compound  functional  remark  activation barrier from the adsorbed reactant [eV]
BF$_2$(ads) → BF(ads) + F(ads) on the Mo(321) surface  optB88-vdW//rev-vdW-DF2  the same calculation in rev-vdW-DF2 missed its lab check  0.14
the reaction CH3C(C)C(CC)CHCHCC* → CCCHCHCCC* + CH3CC* on Ru(0001)  optB88-vdW//rev-vdW-DF2  the same calculation in rev-vdW-DF2 missed its lab check  0.99